Computed values

Crystal  System  Method  Remark  Unsigned vacuum potential jump ΔV$_{vac}$ between opposite faces [eV]
a free-standing (100) film of 8 cation layers cut from tetragonal (P42/nmc) ZrO2  indexed on a 3.6 × 3.6 × 5.2 Å cell, with 3 NH3 taken up on each face per 37 Å² cell  PBEsol on r²SCAN+rVV10 geometries  not checked against measurements; some molecules are loosely bound and turn easily; sensitive to the arrangement of H  0.02